Calculated properties

We ran TASK on a Ga dangling bond (backed by three N) with added Cl near the interface of Al2O3 on Al0.25Ga0.75N(0001) (depth 0.8 Å in the Al₀.₂₅Ga₀.₇₅N, Ga-polar (0001) face against Al₂O₃, interface 1) (remark: one site in one model; shallow levels aren't counted; a lower structure may be missing) and found that its thermodynamically stable charge state for all Fermi levels in the Al₀.₂₅Ga₀.₇₅N gap is 0.00 e.